Calculated properties

Crystal & Space group & System & Method & Remark & e²qQ/h for ¹⁷O [MHz] & Site spin magnetisation (Voronoi-cell integration) [electrons] \\
\hline
monoclinic zirconia & - & C replacing O adjacent to Ge replacing Zr, charge +1, spin 1/2, on the O site with 4 Zr at a mean 2.21 Å, about C1 symmetry, nucleus: O with 1 C at 1.41 Å and 3 Zr at 2.15 to 2.43 Å, 1.41 Å from the atom with the most spin & r2SCAN on HSE06 geometries & this charge is never the stable one & -7.30 & 0.123 \\
monoclinic HfO2 & P21/c & Nb on Hf's site next to Si on Hf's site, charge -1, spin 1, about C1 symmetry, nucleus: O with 3 Hf at 2.11 to 2.24 Å and 1 Nb at 2.22 Å, 2.22 Å from the atom with the most spin & r2SCAN on HSE06 geometries & - & -0.77 & 0.067 \\